DFT results

* stannite CuZn$_{2}$InSe$_{4}$: r2SCAN K$_{0}$ 63 GPa